Formula; Symmetry; Case; Theory; Remark; Result
o-HfO2; Pca2_1, no. 29; point defect V_O, on the O site with 4 Hf neighbours at a mean 2.18 Å, net spin 0 μB at charge +2 and 1 μB at charge +1, in a metastable form at charge +1; r2SCAN; such barriers missed their lab check, and real ones can be far lower; "Marcus-theory energy barrier to electron capture, initial charge +2 0.08 eV; classical hole-capture energy barrier from the crossing of the configuration-coordinate curves, initial charge +1 0.71 eV; hole capture barrier from Marcus theory (initial charge state +1) 0.47 eV"
Si; -; V_Si–Sn_Si pair, net spin 2 μB at charge 0 and 1 μB at charge -1; HSE06; "it has rearranged away from the named sites; the spin is unsure; such barriers missed their lab check, and real ones can be far lower"; "Marcus-theory energy barrier to electron capture, initial charge 0 0.81 eV; hole capture barrier from Marcus theory (initial charge state -1) 2.04 eV"